Formula	Space group	Method	E_form [eV per atom]	measured
Lu2PtO4	Cmce	r²SCAN	-2.87	-
LiGe₂As₃	Cmc2₁	r²SCAN	-0.20	-
Ta₄N₅	I4/m	r²SCAN	-1.27	-
YPaAl2C3	P21/m	r²SCAN	-0.46	-
Cs₂TiSe₃	Cmcm	r2SCAN+rVV10	-1.52	-
Cs4Cu2PdS6	P-1	r²SCAN	-0.84	-
Li₂Zn₂Se₃	R-3m	HSE06+D3	-1.02	-
SrCuSi₃	I4mm	r²SCAN	-0.28	-
Ca₃Mg₃CuTl₂	P-62m	r²SCAN	-0.28	-
NiAs-type CoSb	P6₃/mmc	r2SCAN+rVV10	-0.04	formation enthalpy = -41.8 kJ/mol (γ)
Na₂AlRhO₄	C2/m	r2SCAN+rVV10	-2.11	-
jacutingaite (HgPt₂Se₃)	-	r²SCAN	-0.43	-